amorphous InGaZnO4, reaction Ga-O + HF → Ga-F + H-O of one molecule with one Ga-O bond, at one 2 Å bond picked for a low transition state, with the attacked Ga bonded to 5 O, and the leaving O to 2 Ga and 2 In at angles of 93°, 100° and 121° to the bond, in the product by r2SCAN+rVV10 (remark: a learned potential made the glass; other bonds change too; the molecule splits at another bond first; the attacked bond doesn't fully break) => distance between the attacked Ga and the leaving O 2.37 angstrom, Ga···F separation of the attacked centre and the guest molecule's F 2.18 angstrom, d(F_molecule–H_transferred) 1.70 angstrom, leaving O–transferred H separation 0.99 angstrom